{"formula": "InGaAl5PAs6", "sg": "Cm", "xc": "optB88-vdW", "energy relative to the composition-weighted average of In2Al5PAs6 and Ga2Al5PAs6 in their P1 forms [meV per atom]": 1.992}